non-crystalline SiO2 with 4.1 surface OH per nm², reaction O-SiCl3* + H2O → O-SiCl2(OH)* + HCl (co-reactant's ligand exchange; following O-H* + SiCl4 → O-SiCl3* + HCl; the grafted Si is bonded to one O of the surface), 1.45 nm² surface cell by HSE06-D3(BJ)//r²SCAN+rVV10 (remark: r2SCAN+rVV10 missed its lab check on barriers; a higher saddle may lie on the way; one patch of a glass that a learned potential made) => energy barrier measured from the adsorbed state 0.86 eV, ETS − E(separated reactants) 0.34 eV, reverse barrier height with respect to the products in their adsorbed state 0.69 eV
chlorine-terminated Si(001)-2×1 surface, reaction Si2H6(g) + Cl* → SiH3* + SiH3Cl(g) (exchange with a surface group; the two bonds swap partners) at a surface Si atom, 2.36 nm² surface cell by RPBE//r²SCAN+rVV10 (remark: not checked against measurements) => energy barrier measured from the adsorbed state 3.18 eV, ETS − E(separated reactants) 3.31 eV, reverse barrier height with respect to the products in their adsorbed state 2.25 eV